* amorphous phase of InGaZnO₄ (3 K/ps quench), O atom (bonded to 1 Ga and 2 Zn; 3.63 Å from the defect) at interstitial H (charge -1; as a hydroxyl; nearest metals Ga at 2.4 Å, In at 2.4 Å, Zn at 2.4 Å, In at 2.7 Å and Ga at 3.4 Å): r2SCAN (remark: not checked against measurements; a learned potential made the glass; metals trap two of the electrons, and in HSE06 such forms are almost never as stable as charge +1; includes a lasting rearrangement of the glass; without the cell's charged background, about 0.2 eV higher per unit of positive charge; with the core hole its sign may differ) initial-state O 1s core-level binding energy shift relative to the O average in the defect-free film -0.31 eV, initial-state O 1s core-level binding energy shift relative to the same atom in the defect-free structure -0.04 eV